Within r²SCAN, cubic ZnCuPtPd (F-43m) is found to have a DOS at E_F with SOC of 0.17 per eV per atom. tetragonal Pd₅CrSb (P4/mmm) was studied in r²SCAN, where its DOS at E_F with SOC equals 0.54 per eV per atom. orthorhombic ZrUCsTe₅ (Pmma) was studied in r2SCAN+rVV10, where its DOS at E_F with SOC equals 0.35 per eV per atom. tetragonal GaZr₂Sb₃ (P-4m2) was studied in r²SCAN, where its DOS at E_F with SOC equals 0.34 per eV per atom. Within r²SCAN, monoclinic SnGaCo (C2/m) is found to have a DOS at E_F with SOC of 0.35 per eV per atom. Within r²SCAN, tetragonal Pd₂EuSb₂ (P4/nmm) is found to have a DOS at E_F with SOC of 0.77 per eV per atom. monoclinic AgSc₈Te₃ (Pm) was studied in r²SCAN, where its DOS at E_F with SOC equals 0.89 per eV per atom. Within r²SCAN, Ca2ScPd4Sn3 (P-4m2) is found to have a DOS at E_F with SOC of 0.46 per eV per atom.